When ZrFeC2 in P4/nmm is calculated with rVV10, the bulk modulus is 240 GPa.
When Lu3Pb7 in Cmmm is calculated with DFT (r2SCAN), the bulk modulus is 56 GPa.
When Co3AgCu4 in P2/m is calculated with PET-OMat-S (machine-learned potential), the bulk modulus is 146 GPa.
When CaAuLi3 in I4mm is calculated with MACE-MPA-0 (machine-learned potential), the bulk modulus is 21 GPa.
When MgNb3Ir2NiIn2 in Amm2 is calculated with DFT (PBEsol), the bulk modulus is 183 GPa.
We ran rVV10 on HfSnS2Se2 in C2/m and found that its bulk modulus is 35 GPa.
We ran PBEsol+U+D3(BJ) on LaSc2ZnN in P4/mmm and found that its bulk modulus is 97 GPa.
When La6In3PSe2 in C2/m is calculated with MACE-MPA-0 (machine-learned potential), the bulk modulus is 50 GPa.
When TiNbGa2As2 in P4mm (on the lattice of TiNbSi2As2) is calculated with DFT (PBEsol), the bulk modulus is 166 GPa.
We ran PET-MAD-S 1.6 (machine-learned potential) on LaAu3Al2 in P6/mmm and found that its bulk modulus is 92 GPa.
When Ta4V5 in P-3m1 is calculated with DFT (PBEsol), the bulk modulus is 200 GPa.
We ran PET-MAD-S 1.6 (machine-learned potential) on Zn2OS in I-42d and found that its bulk modulus is 109 GPa.